DFT results

r²SCAN gives P on Si's site near Si on Ti's site in titanium monosilicide in Pnma (remark: not checked against measurements) a formation energy relative to that of off-center P on Ti's site of -0.06 eV.